Calculated properties

DFT-r2SCAN run on CaZnP [C2/m] finished: conduction-band effective mass = 1.20 m_e